## rubidium hexafluorophosphate (R-3m)
r2SCAN results
energy above hull: 6 meV/atom
cohesive energy: 4.20 eV/atom
density: 3.24 g/cm³

## sodium lanthanum sulfate (P-1)
r2SCAN results
elastic constant (C24): -7.6 GPa
elastic constant (C25): 5.6 GPa
elastic constant (C26): 4.4 GPa
elastic constant (C34): -8.1 GPa
elastic constant (C35): 0.0 GPa
elastic constant (C36): -4.6 GPa

## TlSmS2 (R-3m)
r2SCAN+rVV10 shifted to the HSE06 gap results
refractive index at long wavelengths: 2.57
electronic permittivity: 6.61
refractive index at 589 nm: 2.75
birefringence at long wavelengths: 0.048
birefringence at 589 nm: 0.060
onset of direct absorption at 1 per μm: 3.13 eV

## Ti10BSb6 (P-31m)
r2SCAN results
unscreened plasma energy of free electrons: 2.19 eV
least unscreened plasma energy over polarisations: 1.72 eV
lowest plasmon: 17.89 eV
sunlight absorbed by an opaque piece: 47 %
daylight through a 10 nm film: 26 %
width of hyperbolic range: 0.00 eV

## AgCuPtF6 (P4_2nm)
r2SCAN+U results
electrons per atom (filled shells, Ag 4d): 9.9
band centre from the valence band top (filled shells, Ag 4d): -1.31 eV
electrons per atom (filled shells, Cu 3d): 9.8
band centre from the valence band top (filled shells, Cu 3d): -0.60 eV
electrons per atom (filled shells, Pt 5d): 7.5
band centre from the valence band top (filled shells, Pt 5d): -4.15 eV

## Sc6AuSb2 (P-62m)
r2SCAN results
states at Fermi level with spin-orbit coupling: 0.65 per eV per atom

## NiTcO2 (C2/m)
r2SCAN+U results
plasma frequency: 2.75 eV
rms Fermi velocity: 3.97 ×10⁵ m/s
resistivity times mean free path: 27.9 ×10⁻¹⁶ Ω m²
lowest plasma frequency: 0.70 eV
highest plasma frequency: 3.58 eV
resistivity times mean free path along best axis: 18.0 ×10⁻¹⁶ Ω m²

## Be4H7Cl (Pmn2_1)
r2SCAN results
electron mass (along a): 0.45 m_e
electron mass (along b): 0.76 m_e
electron mass (along c): 1.1 m_e

## HfTi3Al2 (P-3m1)
r2SCAN results
mean interband ε2 from 800 to 2500 nm: 25

## BaSrMnO4 (I4mm)
HSE06 results
sizes of the largest moments within atomic spheres (Mn): 2.63 μB

## MgAg4Al (Amm2)
r2SCAN results
permittivity at 633 nm (ε1): -13
permittivity at 633 nm (ε2): 12

## C24H22N4O8S2 (P-1)
r2SCAN+rVV10 results
distance to the next valence band: 0.02 eV